Within DFT (PBEsol), the point defect Na_Ti (7-fold site) in Ti3B4 (No. 12) (1 in 15) is found to have an energy of substitution of 5.13 eV.
Within BEEF-vdW, Zn substituting for Ga in BaAgGaGe2 (I-4m2) (1 in 5) is found to have an energy of substitution of -0.09 eV.
Within rVV10, Si substituting for Sn (3-fold site) in Sn3O4 (P21/c) (1 in 12) is found to have an energy of substitution of -0.59 eV.
La substituting for Ti in TiGaF5 (C2/c) (1 in 4) was studied in HSE06 hybrid DFT (remark: doubtful: it includes the strain energy of another functional's geometry), where its energy of substitution equals -2.99 eV.
The point defect Zr_Ta in anti-CdI2-type Ta2C (1 in 18) was studied in r2SCAN meta-GGA, where its energy of substitution equals 0.19 eV.
Fe substituting for Ni (next to 6 Co, 4 Cr and 2 Ni) in Cr2Co3Ni3 (Pmmm) (1 in 12) was studied in r2SCAN meta-GGA (remark: doubtful: the cells may be in different spin or electronic states, so their differences needn't come from the stated change), where its energy of substitution equals 0.69 eV.
Hf substituting for Ir in IrN2 (P21/c) (1 in 16) was studied in MACE-MPA-0 (machine-learned potential) (remark: doubtful), where its energy of substitution equals -4.24 eV.
Cd substituting for Zn in BaLaZn2Si2 (P-3m1) (1 in 8) was studied in PET-MAD-S 1.6 (machine-learned potential), where its energy of substitution equals 0.40 eV.
The point defect O_N (next to 3 In and 3 Sc) in ordered Sc0.5In0.5N (No. 15) (1 in 16) was studied in DFT (PBEsol), where its energy of substitution equals -2.04 eV.
The point defect As_Se (site 4 of 5) in Zr2Pt3Se10 (No. 164) (1 in 30) was studied in PET-OMat-S (machine-learned potential) (remark: doubtful: it includes the strain energy of another functional's geometry), where its energy of substitution equals 1.79 eV.
W substituting for Ta in Ta2VRh (P42/mmc) (1 in 16) was studied in r2SCAN meta-GGA, where its energy of substitution equals 0.46 eV.
The point defect Bi_Nb (site 2 of 2) in monoclinic Nb6C5 (1 in 18) was studied in HSE06 hybrid DFT, where its energy of substitution equals 7.45 eV.